- ScAlO3 (C2/m), -3% uniaxial strain along [010], other dimensions held: MACE-MPA-0 (machine-learned potential) strain-induced change in total energy 10.32 meV per atom, uniaxial stress σ (positive in tension) -10.71 GPa